DFT results

## ScAg4 (space group I4/m)
r2SCAN, Reuss's bound at 300 K results
bulk modulus (Reuss bound) at room temperature calculated with r²SCAN: 95.0 GPa